Calculated properties

| Compound | Symmetry | System | Theory | Remark | Net spin moment of the cell [μB] | Largest spin moment on one atom [μB] |
|---|---|---|---|---|---|---|
| calcite-type GaBO3 | R-3c | Zn substituting for Ga, 1 in 8 | PBEsol | doubtful | 0.467 | 0.038 |
| Ba2H6CoO6 | P21/c | Cr substituting for Co, 1 in 4 | r2SCAN | - | 13 | 3.028 |
| Al2NP | #160 | P-site Ge (Ge_P), dopant: Ge, 25% | LDA | doubtful | 0.000 | 0.000 |
| K4ZnP2 | #166 | P-site S (S_P), sublattice concentration 1/8 | PBEsol | doubtful: the moment doesn't fit the electron count, so bands are partly filled on this k-mesh | 0.750 | 0.023 |
| Cu8O3S | #111 | neutral antisite S on the Cu sublattice (S_Cu) (next to 2 O), 24-site supercell | PBE | - | 0.974 | 0.170 |
| InGaSe2 | - | neutral In vacancy in a sheet, 32-atom cell | PBE | - | 1 | 0.142 |
| sphalerite zinc telluride | - | neutral interstitial H atom (H_i), 32-site supercell | RPBE | doubtful | 0.282 | 0.113 |
| ordered Si0.5Sn0.5 | #216 | neutral Sn vacancy defect (Vac_Sn), 32-site supercell | PBE | doubtful: the moment doesn't fit the electron count, so bands are partly filled on this k-mesh | 0.543 | 0.047 |